| formula | space group | case | functional | remark | result |
|---|---|---|---|---|---|
| monoclinic ZrO2 | P21/c | F-Ge pair (F_{i}–Ge_{Zr}), charge 0, spin 1/2, about C1 symmetry, nucleus: O with 1 O at 2.07 Å and 3 Zr at 2.10 to 2.16 Å, 2.07 Å from the atom with the most spin | hybrid DFT (HSE06) | a lower, rearranged state exists | isotropic ¹⁷O hyperfine coupling a -53.2 MHz; axial ¹⁷O hyperfine coupling b (A∥ = a + 2b) -60.6 MHz; quadrupole coupling eQVzz/h of ¹⁷O -3.99 MHz; field-gradient asymmetry η 0.31; net spin on the atom (in its Voronoi cell) 0.360 electrons; net s spin on the atom (in its PAW sphere) 0.009 electrons |
| α-Al2O3 | R-3c | Si-Cl pair (SiAl–ClO), charge -1, spin 1/2, about C1 symmetry, nucleus: O with 3 Al at 1.83 to 1.94 Å and 1 Si at 1.84 Å, 1.84 Å from the atom with the most spin | r2SCAN on HSE06 geometries | in a test radical the isotropic part was over 25% off the all-electron value | isotropic ¹⁷O hyperfine coupling a -61.1 MHz; axial ¹⁷O hyperfine coupling b (A∥ = a + 2b) -9.72 MHz |
| monoclinic HfO2 | P21/c | Ca on Hf's site next to N on O's site, charge 0, spin 1/2, on the O site with 3 Hf at a mean 2.08 Å, about C1 symmetry, nucleus: O with 4 Hf at 2.15 to 2.27 Å, 3.6 Å from the atom with the most spin | r2SCAN on HSE06 geometries | in a test radical the isotropic part was over 25% off the all-electron value | isotropic ¹⁷O hyperfine coupling a -3.23 MHz; axial ¹⁷O hyperfine coupling b (A∥ = a + 2b) -1.03 MHz |